DFT (r2SCAN) gives Be substituted at the Ti position in non-crystalline TiB₂ (averaged over sites) (remark: not checked against measurements; a learned potential made the glass; some hops differ from the host atom's; sites were chosen for an easy hop of the host's atom) a binding energy with an adjacent titanium vacancy, positive when binding is favorable of 0.02 eV. DFT (r2SCAN) predicts that Li on Ti's site in amorphous Ti42C17N41 (mean over sites) (remark: not checked against measurements; a learned potential made the glass; only 1 site gave a value; sites were chosen for an easy hop of the host's atom) has a binding energy with an adjacent titanium vacancy, positive when binding is favorable of 0.40 eV and a vacancy-hop activation energy relative to Ti self-diffusion (migration barrier difference minus binding energy) of -1.26 eV.